Q: What does DFT (r2SCAN) give for Hf3CN2 [Immm]?
A: The enthalpy of formation is -1.70 eV per atom.

Task: estimate the MACE-MPA-0+D3(BJ) (machine-learned potential) result for MgZnO2 [R-3m].
Answer: enthalpy of formation -2.23 eV per atom

Task: estimate the SevenNet-0+D3(BJ) (machine-learned potential) result for NaBiAsBr [R3m].
Answer: enthalpy of formation -0.77 eV per atom

Q: What does DFT (LDA) give for ZrNiGe2 [Pmn21]?
A: The enthalpy of formation is -0.53 eV per atom.

Task: estimate the r2SCAN+D3(BJ) result for a free-standing 2D crystal of Mo2SSe2Te [P21/m] (1 ML).
Answer: enthalpy of formation -0.62 eV per atom

Task: estimate the AM05 result for Cd3Zn2S3Se2 [R3m] (remark: doubtful: it includes the strain energy of another functional's geometry).
Answer: enthalpy of formation -0.57 eV per atom

Q: What does DFT-PBE give for Ru3Ni [Cmc21]?
A: The enthalpy of formation is 0.09 eV per atom.

Q: What does DFT-PBE give for Fe2Co6PdPtNi6 [I-42m] (remark: doubtful: it includes the strain energy of another functional's geometry)?
A: The enthalpy of formation is 0.00 eV per atom.

Task: estimate the DFT (LDA) result for RuCoSi2 [P21] (remark: doubtful: it includes the strain energy of another functional's geometry).
Answer: enthalpy of formation -0.67 eV per atom

Task: estimate the DFT-PBEsol result for Si3CSn2 [Imm2].
Answer: enthalpy of formation 0.44 eV per atom

Q: What does optB88-vdW give for MoReS4 [Cm]?
A: The enthalpy of formation is -0.78 eV per atom.

Q: What does DFT (r2SCAN) give for TiCu2 [Cmcm]?
A: The enthalpy of formation is -0.11 eV per atom.

Task: estimate the MACE-MPA-0 (machine-learned potential) result for YSc6N7 [R-3m].
Answer: enthalpy of formation -1.90 eV per atom

Q: What does DFT (LDA) give for YNbO4 [P21] (remark: doubtful: it includes the strain energy of another functional's geometry)?
A: The enthalpy of formation is -3.50 eV per atom.

Task: estimate the DFT (LDA) result for SnSiGe4N8 [Pm].
Answer: enthalpy of formation -0.50 eV per atom

Task: estimate the PET-MAD-S 1.6 (machine-learned potential) result for Sc2InN3 [Immm].
Answer: enthalpy of formation -1.45 eV per atom

Task: estimate the PET-OMAD-S (machine-learned potential) result for HfZr2N3 [Immm].
Answer: enthalpy of formation -1.97 eV per atom

Q: What does DFT (LDA) give for ZrCuSiAs [P4/nmm]?
A: The enthalpy of formation is -0.70 eV per atom.

Q: What does DFT (r2SCAN) give for a sheet of InGaSSe [P63mc] (1 layer) (remark: doubtful: it includes the strain energy of another functional's geometry)?
A: The enthalpy of formation is -0.68 eV per atom.

Q: What does MACE-MPA-0 (machine-learned potential) give for CoNiB2 [C2/m]?
A: The enthalpy of formation is -0.29 eV per atom.

Q: What does MACE-MPA-0+D3(BJ) (machine-learned potential) give for MgZn5O6 [R3]?
A: The enthalpy of formation is -1.79 eV per atom.

Q: What does revPBE give for TiV3Al2C2 [P3m1] (remark: doubtful: it includes the strain energy of another functional's geometry)?
A: The enthalpy of formation is -0.60 eV per atom.

Q: What does DFT (LDA) give for a free-standing 2D crystal of ScGaS3 [P3m1] (1 ML) (remark: doubtful: it includes the strain energy of another functional's geometry)?
A: The enthalpy of formation is -1.35 eV per atom.

Q: What does DFT (r2SCAN) give for VSn4S10 [C2/m] (remark: doubtful: it includes the strain energy of another functional's geometry)?
A: The enthalpy of formation is -0.57 eV per atom.